Calculated properties

amorphous InGaZnO₄ generated with a cooling rate of 3 K/ps, In atom (bonded to 6 O; to 5 O without the defect; 2.67 Å from the defect) at interstitial H (charge -1; as a hydroxyl; nearest metals Ga at 2.4 Å, Zn at 2.6 Å, Ga at 2.6 Å, In at 2.7 Å and In at 2.9 Å) by LAK on r2SCAN geometries (remark: such values missed their lab check, which had only other elements; a learned potential made the glass; metals trap two of the electrons, and in HSE06 such forms are almost never as stable as charge +1; includes a lasting rearrangement of the glass) -> C_Q(¹¹⁵In) -157 MHz
amorphous indium gallium oxide with an atomic In:Ga ratio of 1:5, In atom (bonded to 6 O; 3.88 Å from the defect) at an O vacancy holding one H (charge -1; as H on metal; the missing O was bonded to 3 Ga; nearest metals Ga at 1.8 Å, Ga at 1.9 Å, Ga at 2.2 Å, Ga at 3.3 Å and Ga at 3.9 Å) by HSE06 on r2SCAN geometries (remark: such values missed their lab check, which had only other elements; a learned potential made the glass; metals trap two of the electrons, and in HSE06 such forms are almost never as stable as charge +1) -> C_Q(¹¹⁵In) 144 MHz
amorphous In₂O₃, In atom (bonded to 6 O; 3.89 Å from the defect) at an O vacancy (charge +2; the missing O was bonded to 4 In; nearest metals In at 2.5 Å, In at 2.6 Å, In at 2.6 Å, In at 2.8 Å and In at 3.3 Å) by r2SCAN meta-GGA (remark: such values missed their lab check, which had only other elements; a learned potential made the glass; the sign means little, as η is near 1) -> C_Q(¹¹⁵In) 58 MHz, quadrupolar asymmetry 0.94
amorphous multicomponent oxide with In, Ga and Zn cations in a mole ratio of 3:1:1, In atom (bonded to 5 O; 3.23 Å from the defect) at interstitial H (charge -1; as H on metal; nearest metals Ga at 1.7 Å, In at 1.8 Å, Zn at 2.7 Å, In at 3.2 Å and In at 3.3 Å) by r2SCAN meta-GGA (remark: such values missed their lab check, which had only other elements; a learned potential made the glass; usually not the lowest form at this charge) -> C_Q(¹¹⁵In) -267 MHz, quadrupolar asymmetry 0.86